compound & case & theory & remark & O 1s BE shift (initial state only) vs. mean O BE of the defect-free film [eV] & initial-state chemical shift of the O 1s XPS binding energy from the same atom's defect-free value [eV] \\
\hline
non-crystalline In–Ga–Zn oxide with [In]:[Ga]:[Zn] = 3:1:2 & O atom (bonded to 2 In and 1 Zn; 3.77 Å from the defect) at interstitial H (charge -1; as H on metal; nearest metals Zn at 1.7 Å, Ga at 1.8 Å, In at 2.6 Å, Ga at 3.2 Å and Zn at 3.2 Å) & r²SCAN & not checked against measurements; a learned potential made the glass; usually not the lowest form at this charge; without the cell's charged background, about 0.2 eV higher per unit of positive charge; with the core hole its sign may differ & -0.28 & -0.31 \\
InGaZnO4 quenched into the amorphous state at 3 K ps⁻¹ & O atom (bonded to 1 In and 3 Zn; 3.53 Å from the defect) at an O vacancy (charge +2; the missing O was bonded to 2 In, 1 Ga and 1 Zn; nearest metals In at 2.0 Å, Zn at 2.1 Å, Ga at 2.3 Å, In at 2.8 Å and In at 2.8 Å) & r²SCAN & not checked against measurements; a learned potential made the glass; includes a lasting rearrangement of the glass; without the cell's charged background, about 0.2 eV higher per unit of positive charge; with the core hole its sign may differ & -0.31 & -0.02 \\
amorphous In-Ga-Zn oxide (In:Ga:Zn = 1:1:4) & O atom (bonded to 1 Ga and 3 Zn; 3.69 Å from the defect) at an O vacancy (charge 0; the missing O was bonded to 1 In, 1 Ga and 1 Zn; nearest metals In at 1.9 Å, Zn at 2.0 Å, Ga at 2.0 Å, Zn at 3.2 Å and Zn at 3.3 Å) & r²SCAN & not checked against measurements; a learned potential made the glass; it may ionize in a larger cell; with the core hole its sign may differ & -0.08 & -0.07 \\
non-crystalline In–Ga–Zn oxide with [In]:[Ga]:[Zn] = 5:1:3 & O atom (of a hydroxyl; neighbours Zn at 2.04 Å (which has 4 O), Zn at 2.11 Å (4 O), In at 2.30 Å (5 O); H at 0.991 Å; 0.99 Å from the defect) at an O vacancy holding two H (charge +2; as one H on metal and a hydroxyl; the missing O was bonded to 2 In and 1 Zn; nearest metals In at 2.0 Å, In at 2.1 Å, Zn at 2.3 Å, In at 3.2 Å and Zn at 3.3 Å) & r²SCAN & not checked against measurements; a learned potential made the glass; without the cell's charged background, about 0.2 eV higher per unit of positive charge; with the core hole its sign may differ & 0.81 & 1.21 \\
amorphous In-Ga oxide (In:Ga = 1:2) & O atom (bonded to 2 In and 2 Ga; 2.75 Å from the defect) at interstitial H (charge -1; as H on metal; nearest metals Ga at 1.5 Å, Ga at 2.2 Å, Ga at 2.8 Å, Ga at 3.1 Å and Ga at 3.7 Å) & r²SCAN & not checked against measurements; a learned potential made the glass; usually not the lowest form at this charge; includes a lasting rearrangement of the glass; without the cell's charged background, about 0.2 eV higher per unit of positive charge; with the core hole its sign may differ & -0.63 & -0.23 \\
amorphous ternary oxide containing indium and zinc in a mole ratio of 1 to 2 & O atom (bonded to 1 In and 2 Zn; 1.64 Å from the defect) at an O vacancy holding two H (charge +2; as one H on metal and a hydroxyl; the missing O was bonded to 2 In and 2 Zn; nearest metals Zn at 2.0 Å, In at 2.1 Å, In at 2.6 Å, Zn at 3.0 Å and Zn at 3.0 Å) & r²SCAN & not checked against measurements; a learned potential made the glass; without the cell's charged background, about 0.2 eV higher per unit of positive charge; with the core hole its sign may differ & 0.66 & 0.46 \\
non-crystalline In–Ga–Zn oxide with [In]:[Ga]:[Zn] = 1:1:2 & O atom (bonded to 2 In and 1 Zn; 3.10 Å from the defect) at an O vacancy holding one H (charge -1; as H on metal; the missing O was bonded to 1 Ga and 2 Zn; nearest metals Zn at 1.6 Å, Zn at 1.9 Å, Ga at 2.0 Å, Zn at 2.9 Å and Ga at 3.3 Å) & r²SCAN & not checked against measurements; a learned potential made the glass; it may ionize in a larger cell; metals trap two of the electrons, and in HSE06 such forms are almost never as stable as charge +1; without the cell's charged background, about 0.2 eV higher per unit of positive charge; with the core hole its sign may differ & -0.78 & -0.13 \\
amorphous ternary oxide containing indium and zinc in a mole ratio of 1 to 5 & O atom (bonded to 4 Zn; 3.12 Å from the defect) at an O vacancy holding one H (charge +1; as H on metal; the missing O was bonded to 4 Zn; nearest metals Zn at 1.9 Å, Zn at 2.0 Å, Zn at 2.0 Å, Zn at 2.8 Å and Zn at 3.1 Å) & r²SCAN & not checked against measurements; a learned potential made the glass; without the cell's charged background, about 0.2 eV higher per unit of positive charge; with the core hole its sign may differ & 0.24 & -0.05 \\
amorphous Ga2O3 & O atom (bonded to 3 Ga; 2.89 Å from the defect) at an O vacancy (charge 0; the missing O was bonded to 3 Ga; nearest metals Ga at 1.7 Å, Ga at 1.9 Å, Ga at 3.1 Å, Ga at 3.2 Å and Ga at 3.7 Å) & r²SCAN & not checked against measurements; a learned potential made the glass; includes a lasting rearrangement of the glass; with the core hole its sign may differ & -0.69 & -0.09 \\
non-crystalline In–Ga–Zn oxide with [In]:[Ga]:[Zn] = 1:2:1 & O atom (bonded to 1 In and 2 Ga; 2.74 Å from the defect) at an O vacancy holding one H (charge -1; as H on metal; the missing O was bonded to 3 Ga; nearest metals In at 1.6 Å, Zn at 1.7 Å, In at 2.6 Å, Ga at 2.7 Å and Zn at 3.9 Å) & r²SCAN & not checked against measurements; a learned potential made the glass; metals trap two of the electrons, and in HSE06 such forms are almost never as stable as charge +1; without the cell's charged background, about 0.2 eV higher per unit of positive charge; with the core hole its sign may differ & 0.06 & 0.04 \\
amorphous In-Ga-Zn oxide (In:Ga:Zn = 4:2:3) & O atom (bonded to 1 In, 1 Ga and 1 Zn; 3.48 Å from the defect) at an O vacancy holding one H (charge -1; as H on metal; the missing O was bonded to 2 In and 1 Ga; nearest metals In at 1.9 Å, In at 2.1 Å, Ga at 2.9 Å, In at 3.1 Å and Ga at 3.2 Å) & r²SCAN & not checked against measurements; a learned potential made the glass; it may ionize in a larger cell; metals trap two of the electrons, and in HSE06 such forms are almost never as stable as charge +1; includes a lasting rearrangement of the glass; without the cell's charged background, about 0.2 eV higher per unit of positive charge; with the core hole its sign may differ & -0.19 & 0.10 \\
non-crystalline In–Ga–Zn oxide with [In]:[Ga]:[Zn] = 2:1:2 & O atom (bonded to 3 In and 1 Zn; 3.05 Å from the defect) at an O vacancy holding one H (charge -1; as H on metal; the missing O was bonded to 2 In, 1 Ga and 1 Zn; nearest metals Zn at 1.9 Å, In at 2.0 Å, In at 2.5 Å, Ga at 2.6 Å and Zn at 3.2 Å) & r²SCAN & not checked against measurements; a learned potential made the glass; metals trap two of the electrons, and in HSE06 such forms are almost never as stable as charge +1; without the cell's charged background, about 0.2 eV higher per unit of positive charge; with the core hole its sign may differ & 0.35 & 0.20 \\
amorphous In-Ga-Zn oxide (In:Ga:Zn = 4:1:1) & O atom (bonded to 3 In and 1 Zn; 3.28 Å from the defect) at an O vacancy holding one H (charge +1; as H on metal; the missing O was bonded to 2 In, 1 Ga and 1 Zn; nearest metals In at 2.1 Å, Ga at 2.1 Å, In at 2.2 Å, Zn at 2.4 Å and Zn at 3.4 Å) & r²SCAN & not checked against measurements; a learned potential made the glass; without the cell's charged background, about 0.2 eV higher per unit of positive charge; with the core hole its sign may differ & 0.65 & 0.05 \\
non-crystalline In–Ga–Zn oxide with [In]:[Ga]:[Zn] = 1:3:2 & O atom (bonded to 1 In, 1 Ga and 1 Zn; 3.26 Å from the defect) at an O vacancy (charge 0; the missing O was bonded to 1 In and 2 Ga; nearest metals Ga at 1.5 Å, Ga at 1.6 Å, In at 2.7 Å, Zn at 3.3 Å and In at 3.5 Å) & r²SCAN & not checked against measurements; a learned potential made the glass; with the core hole its sign may differ & -0.08 & -0.22 \\
amorphous ternary oxide containing indium and gallium in a mole ratio of 1 to 1 & O atom (bonded to 3 Ga; 2.82 Å from the defect) at an O vacancy holding two H (charge 0; as two H on metals; the missing O was bonded to 2 In and 1 Ga; nearest metals Ga at 1.9 Å, In at 2.1 Å, In at 2.2 Å, Ga at 3.6 Å and In at 3.7 Å) & r²SCAN & not checked against measurements; a learned potential made the glass; with the core hole its sign may differ & 0.17 & 0.02 \\
amorphous In-Ga-Zn oxide (In:Ga:Zn = 3:1:1) & O atom (bonded to 2 In, 1 Ga and 1 Zn; 3.10 Å from the defect) at interstitial H (charge -1; as H on metal; nearest metals Zn at 1.7 Å, In at 1.9 Å, Zn at 2.5 Å, Ga at 3.0 Å and In at 3.1 Å) & r²SCAN & not checked against measurements; a learned potential made the glass; usually not the lowest form at this charge; without the cell's charged background, about 0.2 eV higher per unit of positive charge; with the core hole its sign may differ & 0.56 & 0.05 \\